First-principles data

Task: estimate the scalar-relativistic r²SCAN result for an isolated system of one neutral lanthanum atom and one neutral rhenium atom (lowest electronic state found, relative to the separated-atom limit) (remark: not checked against measurements).
Answer: pair potential V(r) at r = 0.4 Å 8846.8 eV, pair potential V(r) at r = 0.45 Å 6135.5 eV, pair potential V(r) at r = 0.5 Å 4406.8 eV, pair potential V(r) at r = 0.6 Å 2419.3 eV, pair potential V(r) at r = 0.7 Å 1382.9 eV and pair potential V(r) at r = 0.8 Å 818.5 eV

Task: estimate the scalar-relativistic MP2 result for an isolated Lu⁰–Lu⁰ atom pair (lowest electronic state found, relative to the separated-atom limit) (remark: not checked against measurements; far from CCSD(T), as second order isn't enough).
Answer: pair potential V(r) at r = 1.5 Å 23.88 eV, pair potential V(r) at r = 1.6 Å 15.58 eV and pair potential V(r) at r = 1.8 Å 6.347 eV

Q: What does scalar-relativistic ωB97M-V give for an isolated system of one neutral rhenium atom and one neutral thallium atom (lowest electronic state found, relative to the separated-atom limit) (remark: not checked against measurements; lacks spin-orbit coupling, which matters here)?
A: The pair potential V(r) at r = 1.2 Å is 143.7 eV, the pair potential V(r) at r = 1.3 Å is 95.28 eV, the pair potential V(r) at r = 1.4 Å is 63.99 eV, the pair potential V(r) at r = 1.5 Å is 42.97 eV, the pair potential V(r) at r = 1.6 Å is 28.66 eV and the pair potential V(r) at r = 1.8 Å is 12.33 eV.